First-principles data

## Hf$_2$Ni$_2$Sn (space group P4$_2$/mnm), (100) surface, 10.5 Å thin film
r²SCAN results
work function: 3.80 eV

## V6IrAu (space group Pm-3)
SOGGA results
D(E) averaged from about 0.4 eV below to about 0.4 eV above E$_F$: 1.062 states/eV per atom